Computed values

WC predicts that Bi substituting for Mg in geikielite (MgTiO3) in R-3 (1 in 8) has a total magnetic moment per cell of 1 μB and a max. atomic spin moment ms of 0.397 μB.

HSE12s predicts that ordered Sr2Au3Al0.5Ga0.5 in Fmm2, no. 42 has a mean atomic volume of 25.9 Å³ per atom.